DFT results

Within DD-PBE0 on HSE06 geometries, the complex formed by a magnesium substitutional on indium and a tin substitutional on indium (Mg_In–Sn_In) in bixbyite In2O3 (charge +1, spin 1/2, on the In site with 6 O at a mean 2.18 Å and the In site with 6 O at a mean 2.19 Å, about C1 symmetry, nucleus: In with 5 O at 2.09 to 2.19 Å, 2.6 Å from the atom with the most spin) is found to have an indium-115 quadrupole coupling constant eQV_zz/h of -123 MHz and a spin density integrated over the atom's Voronoi cell of -0.004 electrons.